Computed values

BiRuTe [P21/c] was studied in DFT-r2SCAN, where its electronic permittivity equals 25.35, its lowest optical vibration equals 66 cm⁻¹, its highest vibration at Γ, with the longitudinal shift equals 259 cm⁻¹, its largest principal refractive index equals 5.26 and its mean Born charge of Ru equals -6.54 e.
CaZn2Al2 [I4/mmm, #139] was studied in DFT-r2SCAN, where its density equals 3.93 g/cm³, its energy above competing phases equals -37 meV/atom, its cohesive energy equals 2.78 eV/atom and its states at Fermi level equals 0.34 per eV per atom.
KInH4 [I41/a] was studied in r2SCAN+rVV10, where its volume equals 16.2 Å³/atom.
Within DFT-r2SCAN, Ca2Pd3PtAs3 [Imm2, #44] is found to have a formation energy of -0.88 eV/atom.